Calculated properties

monoclinic hafnia in P21/c, (Li_i + N_O) complex, charge -1, spin 1/2, on the O site with 4 Hf at a mean 2.20 Å, about C1 symmetry, nucleus: Hf with 7 O at 2.04 to 2.26 Å, 5.76 Å from the atom with the most spin by r2SCAN on HSE06 geometries (remark: hardly checked against measurements for such a metal; this charge is never the stable one; the orbital term is left out, and may be large; the isotropic part lacks core polarization) -> isotropic ¹⁷⁷Hf hyperfine coupling a 13.7 MHz, axial ¹⁷⁷Hf hyperfine coupling b (A∥ = a + 2b) -0.53 MHz